First-principles data

- InGaZnO4 (amorphous, quench rate = 270 K/ps), Zn atom (bonded to 4 O at 1.89 to 2.11 Å) (the 2nd highest in coupling of 3 such), non-defective cell, melt-quench realization 8: LAK on r2SCAN geometries (remark: such values missed their lab check; a learned potential made the glass) quadrupole coupling C_Q of ⁶⁷Zn 27.7 MHz